Calculated properties

With HSEsol, we obtain for substitutional Ir on the Ta site ($\mathrm{Ir_{Ta}}$) in Ta$_2$AlC MAX phase [P6$_3$/mmc] (1-in-16 replacement) a density of states within about 0.4 eV of the Fermi energy of 0.269 states/eV per atom. Calculations on monoclinic CrPt$_2$Al$_4$ [C2/m] with DFT (PBEsol) yield a density of states within about 0.4 eV of the Fermi energy of 0.237 states/eV per atom and a maximum spin magnetic moment on a single atom of 2.827 Bohr magnetons.